First-principles data

rev-vdW-DF2//r²SCAN+rVV10 predicts that the reaction MoCl5 → MoCl4* + Cl* at a full inhibitor layer of benzotriazole (bound by benzotriazole + OH* → C6H4N3* + H2O; 3.6 per nm²), less one molecule per cell, on amorphous Al2O3 with 7.2 OH per nm² (1.11 nm² cell) (remark: not checked against measurements; a product has no bond to the surface, and might desorb; one patch of a glass that a learned potential made; other bonds change too; the slab has a lower form) has an adsorbed-product state energy with respect to the isolated reactants of -1.78 eV.